First-principles data

Q: What does PBEsol give for the band of the symmetric Hf-C stretch of CH bonded to two C and Hf (one mode per cell) at the reacting site after the step HfCp(NMe2)3 → Hf(C5H5)(NMe2)2* + NMe2* on p(2×2) buckled-dimer reconstruction of clean Si(100) (A$_{cell}$ = 1.2 nm²) (remark: the product may have lower forms)?
A: The ω$_{harm}$ is 309 cm⁻¹.

Task: estimate the PBEsol result for the band of the In-O stretch of OH bonded to Ga and In (mixed with the bend of OH bonded to Ga and In; one mode per cell) at the reacting site before the step O-H* + O-AlCl2* → (O)2AlCl* + HCl (earlier: AlCl3 monomer binds at O-H and loses Cl as HCl) on amorphous InGaZnO$_4$ with 6.9 OH/nm² (A$_{cell}$ = 1.2 nm²) (remark: such values missed their lab check in r2SCAN+rVV10; one small patch, and a learned potential made the glass; other bonds also changed, which the equation doesn't show; less sure, as it couples to atoms that were held).
Answer: ω$_{harm}$ 457 cm⁻¹

Q: What does r2SCAN+rVV10 give for the band of the antisymmetric C-H stretch of CH3 bonded to N (the lower in wavenumber of 2 such; 5 modes per cell) at the reacting site after the step La-O-H* + Hf(NMe2)4 → La-O-Hf(NMe2)3* + HNMe2 (earlier: LaCp3 binds at O-H and loses Cp as CpH, then H2O replaces the grafted group's Cp with OH, releasing CpH (twice)) on α-cristobalite SiO2(101) with 4.9 single silanols per nm² (1.6 nm² cell) (remark: such values missed their lab check in r2SCAN+rVV10; other bonds also changed, which the equation doesn't show; the product may have lower forms)?
A: The harmonic vibrational frequency (intensity-weighted average) is 2966 cm⁻¹, the anharmonic wavenumber ν̃_anh (Morse approximation) is 2836 cm⁻¹ and the harmonic frequency of the deuterated isotopologue (D replacing H) is 2197 cm⁻¹.

Q: What does PBEsol at r2SCAN's lattice give for B on Ga's site next to Cd on Ga's site in wurtzite GaN [P63mc] (charge -1, C1 symmetry, local vibrational mode: the 2nd highest of 7) (remark: may lie within the host's longitudinal optical band)?
A: The harmonic vibrational wavenumber is 746 cm⁻¹.

Q: What does r2SCAN+rVV10 give for the band of the antisymmetric C-H stretch of CH3 bonded to N (the highest in wavenumber of 3 such; 5 modes per cell) at the reacting site after the step N-H* + Hf(NMe2)4 → N-Hf(NMe2)3* + HNMe2 on β-Si3N4(10-10) with 4.5 NH2 and 4.5 NH per nm² (1.3 nm² cell) (remark: such values missed their lab check in r2SCAN+rVV10; the product may have lower forms)?
A: The harmonic vibrational frequency (intensity-weighted average) is 3049 cm⁻¹, the anharmonic wavenumber ν̃_anh (Morse approximation) is 2915 cm⁻¹ and the harmonic frequency of the deuterated isotopologue (D replacing H) is 2254 cm⁻¹.

Q: What does r2SCAN+rVV10 give for the band of the antisymmetric C-H stretch of CH2 bonded to C and three Mo (one mode per cell) at the reacting site after the step ZnEt2 → ZnEt* + Et* on Mo(110) with no preadsorbed species (A$_{cell}$ = 1.1 nm²) (remark: such values missed their lab check in r2SCAN+rVV10; the product may have lower forms)?
A: The ω$_{harm}$ is 2682 cm⁻¹ and the harmonic frequency of the deuterated isotopologue (D replacing H) is 1982 cm⁻¹.

Task: estimate the r2SCAN+rVV10 result for a gain peak (mostly the symmetric C-H stretch of CH3 bonded to In; the higher in wavenumber of 2 such) in the infrared difference spectrum (after less before, reacting groups only, field normal to the surface, 20 cm-1 line width) of the step O-H* + InMe3 → O-InMe2* + CH4 on hydroxylated m-HfO$_2$($\bar{1}$11) with 2.3 terminal and 2.3 bridging OH groups per nm² (A$_{cell}$ = 1.3 nm²) (remark: such values missed their lab check in r2SCAN+rVV10; noisy force constants; the product may have lower forms).
Answer: ω$_{harm}$ 3026 cm⁻¹